Simulation summary

Formula  Symmetry  Case  Method  Remark  Result
CdI2-type MgBr2  -  two-dimensional (2D) nanosheet, number of layers: 4  PBE+D3(BJ)  -  cleavage energy 0.22 J/m2
MgZnO2  P4/mmm  -  r²SCAN  -  lattice constant a 2.999 Å; lattice constant c 4.235 Å
ordered Ga0.4Al0.6Sb(100)  C2, #5  film thickness 14.5 Å  GGA-PBE  -  ionization potential 4.51 eV
TaSbO5  Pm, #6  Sb-site vanadium, sublattice concentration 1/4  GGA-PBE  -  lattice constant a 3.864 Å; lattice constant b 3.842 Å; lattice constant c 6.819 Å; mean distance from the doped site to its 6 nearest neighbours 1.978 Å; change in volume per atom -1.516 %
intermetallic Mn2CoNi(110)  P4/mmm, #123  film thickness 8.1 Å  GGA-PBEsol  -  surface energy 2.45 J/m2
manganese bismuth arsenide (Mn2BiAs)  P-6m2, #187  (11-20) slab, film thickness 3.8 Å  GGA-PBEsol  -  work function 4.38 eV
lanthanum scandium tantalum oxide (LaScTa2O8)  Cm, #8  -  PBE0  -  calculated widest gap near the Fermi level 5.681 eV; calculated gap between filled and empty levels 5.681 eV
LaGeSi  I-4m2, #119  -  SevenNet-l3i5 (machine-learned potential)  without LO-TO splitting  highest zone-center phonon 334 cm-1
intermetallic SrMg2Bi2  P-3m1, #164  neutral Mg self-interstitial, 30-atom host supercell  r²SCAN  doubtful  net spin moment of the cell 0.000 μB
pyrite-type PdSe2(100)  -  film thickness 12.6 Å  PW91  doubtful: it includes the strain energy of another functional's geometry  surface energy 0.08 J/m2
tin hafnium oxide (Sn3HfO8)  Pmmm, #47  -  GGA-PBEsol  -  volume 12.2 Å³/atom
barium phosphide (Ba3P4)  Fdd2, #43  (010) slab, film thickness 13.8 Å  r²SCAN  -  electron affinity 2.18 eV
yttrium scandium nitride (Y2Sc3N5)  Immm, #71  (010) slab, film thickness 9.3 Å  GGA-PBEsol  -  ionization potential 3.34 eV
ordered Sc0.5Ga0.5N  P4/mmm, #123  -  MACE-MPA-0 (machine-learned potential)  -  volume 10.8 Å³/atom
zirconium aluminum carbide (Zr5Al2C3)  C2/m, #12  C-site N (site 1 of 2), sublattice concentration 1/9  GGA-PBEsol  -  substitution energy -2.18 eV
InGe29Si6  P31m  -  r²SCAN  -  calculated gap between filled and empty levels 0.000 eV